First-principles data

Within r2SCAN ΔSCF, a pair made of a vacant phosphorus site and a magnesium dopant on a gallium site (Va<sub>P</sub>–Mg<sub>Ga</sub>) in GaP (gallium phosphide) (charge +2, atom: P with 3 Ga at 2.32 to 2.36 Å and 1 Mg at 2.41 Å, 2.4 Å from the defect) (remark: such values missed their lab check, which had only other elements; one k-point can split like atoms by about 0.3 eV) is found to have a ΔE<sub>B</sub>(P 2p) relative to the perfect crystal of 0.01 eV, an initial-state component of the phosphorus 2p XPS chemical shift, referenced to the defect-free host of -0.08 eV and a ΔE<sub>B</sub>(P 2p) due to final-state effects (vs. the pristine host) of 0.09 eV.
Within r2SCAN ΔSCF, a pair made of a phosphorus dopant on a silicon site and a lanthanum dopant on a zirconium site (P<sub>Si</sub>–La<sub>Zr</sub>) in ZrSiO<sub>4</sub> (zirconium silicate) (I4<sub>1</sub>/amd) (charge -2, atom: P with 3 O at 1.56 to 1.58 Å and 1 Si at 2.30 Å, part of the defect) (remark: such values missed their lab check, which had only other elements) is found to have a P 2p core-level binding energy shift relative to substitutional P on the Si site in charge state +1 of -3.02 eV, an initial-state term of ΔE<sub>B</sub>(P 2p) (reference: P on the Si site, defect charge +1) of -2.70 eV and a core-hole screening contribution to the P 2p binding-energy shift with respect to substitutional P_Si with charge +1 of -0.32 eV.